Computed values

Compound & Space group & Functional & Remark & Result \\
\hline
HgZnSe$_2$ & No. 31 & Stillinger-Weber (force field) & - & modulus of rigidity (Hill average) 22.98 GPa; aggregate Young's modulus Y (VRH) 61.01 GPa; Poisson's ratio ν$_H$ in the Hill approximation 0.328; polycrystalline longitudinal elastic wave velocity v$_l$ 3.591 km/s; transverse elastic wave velocity in the polycrystal 1.818 km/s; elastic Debye temperature θ$_D$ 206.6 K \\
Th2S2SeH2 & R-3m & rVV10 & - & modulus of rigidity (Hill average) 26.83 GPa; aggregate Young's modulus Y (VRH) 68.25 GPa; c$_{11}$ 154.3 GPa; c$_{12}$ 48.00 GPa; c$_{13}$ 19.83 GPa \\
Ti2Ni5Pd & I4/mmm & EAM (force field) & - & modulus of rigidity (Hill average) 42.03 GPa; aggregate Young's modulus Y (VRH) 113.4 GPa; largest normal-mode wavenumber at the simulation cell's Brillouin-zone center 327.5 cm^-1; ΔH$_{mix}$ relative to TiPd$_3$ (Pm$\bar{3}$m) and TiNi$_3$ (Pm$\bar{3}$m) 33.19 meV per atom; Poisson's ratio ν$_H$ in the Hill approximation 0.349; polycrystalline longitudinal elastic wave velocity v$_l$ 4.797 km/s \\
La$_2$NiSb & No. 62 & SevenNet-0 (machine-learned potential) & - & modulus of rigidity (Hill average) 14.82 GPa; aggregate Young's modulus Y (VRH) 40.87 GPa; Poisson's ratio ν$_H$ in the Hill approximation 0.379; polycrystalline longitudinal elastic wave velocity v$_l$ 3.324 km/s; transverse elastic wave velocity in the polycrystal 1.468 km/s; elastic Debye temperature θ$_D$ 163.1 K \\
WPt8 & I4/mmm & PET-OMAD-S (machine-learned potential) & - & modulus of rigidity (Hill average) 87.62 GPa; aggregate Young's modulus Y (VRH) 237.3 GPa; c$_{11}$ 394.3 GPa; c$_{12}$ 186.1 GPa; c$_{13}$ 229.5 GPa; c$_{33}$ 359.1 GPa \\
Al$_2$SnI$_2$Br$_4$ & No. 1 & PET-OMAD-S+D3(BJ) (machine-learned potential) & - & modulus of rigidity (Hill average) 6.39 GPa; aggregate Young's modulus Y (VRH) 16.59 GPa; largest normal-mode wavenumber at the simulation cell's Brillouin-zone center 457.3 cm^-1; ΔH$_{mix}$ relative to Al$_2$SnI$_6$ (R3) and Al$_2$SnBr$_6$ (R3) -1.645 meV per atom; Poisson's ratio ν$_H$ in the Hill approximation 0.297 \\
CaAs2 & P21/m & SevenNet-0 (machine-learned potential) & doubtful: it relaxed to a cell whose proportions differ from the given one's by over 8% & modulus of rigidity (Hill average) 18.96 GPa; aggregate Young's modulus Y (VRH) 49.35 GPa; Poisson's ratio ν$_H$ in the Hill approximation 0.301; polycrystalline longitudinal elastic wave velocity v$_l$ 3.873 km/s; transverse elastic wave velocity in the polycrystal 2.065 km/s; elastic Debye temperature θ$_D$ 239.3 K \\
Au$_2$AgZn$_4$ & No. 166 & MACE-MPA-0 (machine-learned potential) & - & modulus of rigidity (Hill average) 16.05 GPa; aggregate Young's modulus Y (VRH) 45.27 GPa; c$_{11}$ 123.5 GPa; c$_{12}$ 81.73 GPa; c$_{13}$ 58.67 GPa; c$_{33}$ 115.5 GPa \\